Calculated properties

Q: What does PBEsol give for YPd₃Ga₄ (space group P4/mmm)?
A: The electronic DOS in a window of about ±0.4 eV centered on the Fermi energy is 0.470 states/eV per atom.

Q: What does PBEsol give for A15 Cr₃Ir?
A: The electronic DOS in a window of about ±0.4 eV centered on the Fermi energy is 1.360 states/eV per atom.

Task: estimate the LDA result for the point defect Ge_Cu× (4-fold site) in La₂Cu₃Ga₄Ge (space group P4̄m2) (periodic cell with 40 atoms).
Answer: electronic DOS in a window of about ±0.4 eV centered on the Fermi energy 0.364 states/eV per atom

Q: What does r2SCAN give for Li substituting for Cu (site 1 of 3) in Co7Cu3 (space group P3m1) (16.7% Li)?
A: The electronic DOS in a window of about ±0.4 eV centered on the Fermi energy is 0.678 states/eV per atom, the electron spin polarization in an energy window around E_F is -60.13 %, the net spin magnetisation per cell is 24.28 μ_B and the largest single-site spin moment (m_max) is 1.874 μ_B.

Q: What does r2SCAN-L give for the point defect Va_Se× (site 3 of 7) in Hf₂Ta₂Se₇Te (space group Pm) (periodic cell with 24 atoms)?
A: The electronic DOS in a window of about ±0.4 eV centered on the Fermi energy is 0.307 states/eV per atom.

Task: estimate the r2SCAN-L result for WMo₂CrN₄ (space group P3m1).
Answer: electronic DOS in a window of about ±0.4 eV centered on the Fermi energy 0.510 states/eV per atom

Q: What does HSEsol+SOC give for the point defect Cl_Se (site 3 of 7) in TiMo₃Se₇Te (space group P1) (1 out of 14)?
A: The electronic DOS in a window of about ±0.4 eV centered on the Fermi energy is 0.211 states/eV per atom.

Q: What does optB86b-vdW give for the point defect Al_Nb× in D022 NbAl₃ (space group I4/mmm) (periodic cell with 36 atoms)?
A: The electronic DOS in a window of about ±0.4 eV centered on the Fermi energy is 0.264 states/eV per atom.

Q: What does r2SCAN give for the point defect Zn_Al in V₂Rh₉Al (space group P4/mmm) (1 out of 4)?
A: The electronic DOS in a window of about ±0.4 eV centered on the Fermi energy is 0.773 states/eV per atom.

Q: What does PBEsol give for the point defect Va_Mg× in Mg₂ScZn₉ (space group C2/m) (periodic cell with 36 atoms)?
A: The electronic DOS in a window of about ±0.4 eV centered on the Fermi energy is 0.362 states/eV per atom.

Task: estimate the PBEsol result for the point defect Va_Pt× in Ba₄PtPdBr₂ (space group P2/m) (periodic cell with 32 atoms).
Answer: electronic DOS in a window of about ±0.4 eV centered on the Fermi energy 0.558 states/eV per atom

Task: estimate the mBEEF result for the point defect Nb_Mo (site 3 of 3) in WMo₃S₂Te₆ (space group Pm) (1 out of 6).
Answer: electronic DOS in a window of about ±0.4 eV centered on the Fermi energy 0.287 states/eV per atom

Q: What does SOGGA give for Y₅Ge₃O (space group P6₃/mcm)?
A: The electronic DOS in a window of about ±0.4 eV centered on the Fermi energy is 0.404 states/eV per atom.

Q: What does r2SCAN give for the point defect Va_Ni× in ZrNi₄Ga (space group F4̄3m) (periodic cell with 24 atoms)?
A: The electronic DOS in a window of about ±0.4 eV centered on the Fermi energy is 0.784 states/eV per atom.

Task: estimate the r2SCAN result for the point defect Nᵢ× in Y₃GeC (space group Cmcm) (periodic cell with 30 atoms).
Answer: electronic DOS in a window of about ±0.4 eV centered on the Fermi energy 0.528 states/eV per atom

Q: What does r2SCAN give for Fe2P-type Pt₂Ge (space group P6̄2m)?
A: The electronic DOS in a window of about ±0.4 eV centered on the Fermi energy is 0.221 states/eV per atom, the G_H is 36.61 GPa, the Young's modulus (Voigt–Reuss–Hill average) is 103.2 GPa, the stiffness matrix element C11 is 228.7 GPa, the stiffness matrix element C12 is 185.5 GPa and the stiffness matrix element C13 is 173.6 GPa.

Task: estimate the r2SCAN result for TaPt₆Ga (space group P4/mmm).
Answer: electronic DOS in a window of about ±0.4 eV centered on the Fermi energy 0.280 states/eV per atom

Task: estimate the LDA result for the point defect Va_Si× (next to 1 Fe, 6 Mn and 6 Si) in Mn₃FeSi₄ (space group R3) (periodic cell with 32 atoms).
Answer: electronic DOS in a window of about ±0.4 eV centered on the Fermi energy 1.012 states/eV per atom, electron spin polarization in an energy window around E_F -15.20 %, net spin magnetisation per cell 13.32 μ_B and largest single-site spin moment (m_max) 1.302 μ_B

Task: estimate the HSE06 result for the point defect Bᵢ× in ordered Mg₀.₅Zn₀.₅Ni₂ (space group F4̄3m) (periodic cell with 24 atoms).
Answer: electronic DOS in a window of about ±0.4 eV centered on the Fermi energy 0.516 states/eV per atom

Task: estimate the HSE06 result for the point defect Va_Ni× in Co₂Pt₃Ni (space group P3̄) (periodic cell with 36 atoms) (remark: doubtful: the cells may be in different spin or electronic states, so their differences needn't come from the stated change).
Answer: electronic DOS in a window of about ±0.4 eV centered on the Fermi energy 0.325 states/eV per atom, electron spin polarization in an energy window around E_F -10.34 %, net spin magnetisation per cell 36.98 μ_B and largest single-site spin moment (m_max) 2.392 μ_B

Task: estimate the HSE06 result for Mg₂Sc₂Ag₃ (space group R3̄m).
Answer: electronic DOS in a window of about ±0.4 eV centered on the Fermi energy 0.455 states/eV per atom

Task: estimate the HISS result for Pd₅Zn₂Si (space group Pbam).
Answer: electronic DOS in a window of about ±0.4 eV centered on the Fermi energy 0.205 states/eV per atom

Task: estimate the PBEsol+SOC result for the point defect Ta_Hf in HfIrCu₄ (space group F4̄3m) (1 out of 4).
Answer: electronic DOS in a window of about ±0.4 eV centered on the Fermi energy 0.562 states/eV per atom

Task: estimate the MS1 result for YAu₈Al₄ (space group C2/m).
Answer: electronic DOS in a window of about ±0.4 eV centered on the Fermi energy 0.327 states/eV per atom